{"formula": "AgCuSb2Te2S2", "sg": "Cmc2_1", "xc": "DFT-HSE06", "calculated E_g [eV]": 0.00}